{"formula": "ordered Mg0.4Cd0.6Se0.6Te0.4", "sg": "Cm", "case": "neutral Cd-on-Te antisite defect (next to 1 Cd and 3 Mg), 30-atom cell", "xc": "r2SCAN", "mean outward shift of the defect site's first shell of neighbours [Å]": 0.075, "largest shift of a host atom [Å]": 0.230}